Computed values

TlCr(SeO4)2 (space group P-3) by r2SCAN meta-GGA -> distance to the next valence band of its spin 0.16 eV
Cs2PdIrO6 (space group P-3m1) by r2SCAN meta-GGA -> distance to the next valence band of its spin 0.00 eV
monoclinic CuLi2O2 (space group C2/m) by r2SCAN meta-GGA -> distance to the next valence band of its spin 0.08 eV
rhombohedral Mo2O3 (space group R-3c) by r2SCAN+U -> distance to the next valence band of its spin 0.09 eV
monoclinic FeNaS3V (space group P21/m) by r2SCAN meta-GGA -> distance to the next valence band of its spin 0.10 eV
tetragonal Br4LiMnTl (space group I-4) by r2SCAN+U+rVV10 -> distance to the next valence band of its spin 0.29 eV
tetragonal Li2NaO4Tc (space group I-42m) by r2SCAN meta-GGA -> distance to the next valence band of its spin 0.00 eV
tetragonal BaLa2MnS5 (space group I4/mcm) by r2SCAN meta-GGA -> distance to the next valence band of its spin 0.00 eV
orthorhombic InLaMnSe3 (space group Pnma) by r2SCAN+rVV10 -> distance to the next valence band of its spin 0.08 eV
monoclinic Ag3Li2O6Os (space group C2/m) by r2SCAN meta-GGA -> distance to the next valence band of its spin 0.41 eV
orthorhombic BeCrCsSe3 (space group Cmcm) by r2SCAN+rVV10 -> distance to the next valence band of its spin 0.01 eV
monoclinic CaCrCuSe3 (space group P21/m) by r2SCAN meta-GGA -> distance to the next valence band of its spin 0.02 eV